Calculated properties

| compound | system | theory | remark | change in phosphorus 2p binding energy from its perfect-crystal value [eV] |
|---|---|---|---|---|
| cubic GaP | Y-on-Ga substitution (Y_Ga), charge 0, atom: P with 3 Ga at 2.34 Å and 1 Y at 2.63 Å, 2.6 Å from the defect | HSE06 ΔSCF on r²SCAN geometries | such values missed their lab check, which had only other elements; one k-point can split like atoms by about 0.3 eV | -0.51 |